Simulation summary

- Si4O5N2 on Si(001), Si atom (bonded to 1 N at 1.74 Å and 3 Si at 2.34 to 2.51 Å; bonded to the added N; 1.1 Å into the Si from the interface) at an O vacancy with added NH (charge 0; 0.2 Å into the amorphous Si4O5N2 from the interface) in a stack: HSE06 hybrid DFT (remark: one small model of the interface) ground-state IAO charge of Si 0.44 e
- SiO2/4H-SiC(1-100) stack, Si atom (bonded to 2 O at 1.57 to 1.59 Å and 1 C at 1.78 Å; 2.0 Å from the defect's centre; 1.1 Å into the amorphous SiO2 from the interface) at an O vacancy (charge +2; 2.6 Å into the amorphous SiO2 from the interface) in a stack: HSE06 hybrid DFT (remark: one small model of the interface) ground-state IAO charge of Si 1.63 e
- Si0.5Ge0.5 grown pseudomorphically on Si(001), Si atom (bonded to 3 Si at 2.33 to 2.34 Å and 1 Ge at 2.38 Å; 2.6 Å from the defect's centre; 0.7 Å into the Si from the interface) at interstitial H (charge -1; 0.5 Å into the Si from the interface) in a stack: HSE06 hybrid DFT (remark: one small model of the interface) ground-state IAO charge of Si 0.01 e
- HfO2/SiO2 on (001) Si0.75Ge0.25 coherently strained to silicon, Si atom (bonded to 3 Si at 2.35 to 2.39 Å; 2.1 Å from the defect's centre; 3.0 Å into the Si0.75Ge0.25 from the Si0.75Ge0.25/SiO2 interface at the channel's upper face) at a Si vacancy (charge -2; 1.7 Å into the Si0.75Ge0.25 from the Si0.75Ge0.25/SiO2 interface at the channel's upper face) in a stack: HSE06 hybrid DFT (remark: one small model of the interface; the alloy is an ordered stand-in; atoms move off their sites) ground-state IAO charge of Si -0.25 e
- a-SiO2/a-InGaZnO4 stack, Si atom (bonded to 3 O at 1.58 to 1.69 Å and 1 F at 1.61 Å; bonded to the added F; 0.3 Å into the amorphous SiO2 from the interface) at an O vacancy with added H and F (charge +2; 0.3 Å into the amorphous InGaZnO4 from the interface) in a stack: HSE06 hybrid DFT (remark: one small model of the interface; includes a wider rearrangement of the stack) ground-state IAO charge of Si 1.85 e
- Si3N4 on the polar planes of Al0.25Ga0.75N, Si atom (bonded to 4 N at 1.68 to 1.88 Å; 2.4 Å from the defect's centre; 4.4 Å into the amorphous Si3N4 from the interface at the N face (000-1) of Al0.25Ga0.75N) at an N vacancy (charge +3; 5.3 Å into the amorphous Si3N4 from the interface at the N face (000-1) of Al0.25Ga0.75N) in a stack: HSE06 hybrid DFT (remark: one small model of the interface; includes a wider rearrangement of the stack; atoms move off their sites) ground-state IAO charge of Si 1.45 e
- nitrided SiO2 on Si0.75Ge0.25(110) strained to Si, Si atom (bonded to 3 O at 1.54 to 1.55 Å; 0.0 Å from the defect's centre; 5.7 Å into the amorphous SiO2 from the interface) at a Si dangling bond (backed by three O) (charge +1; 5.7 Å into the amorphous SiO2 from the interface) in a stack: HSE06 hybrid DFT (remark: one small model of the interface) ground-state IAO charge of Si 1.92 e
- La-doped HfO2/SiO2 on Si(001), Si atom (bonded to 1 P at 2.33 Å and 3 Si at 2.35 to 2.37 Å; bonded to the added P; 1.8 Å into the Si from the Si/SiO2 interface at the channel's lower face) at a Si dangling bond (backed by two Si and one O) with P in place of the Si (charge 0; 0.3 Å into the Si from the Si/SiO2 interface at the channel's lower face) in a stack: HSE06 hybrid DFT (remark: one small model of the interface) ground-state IAO charge of Si -0.04 e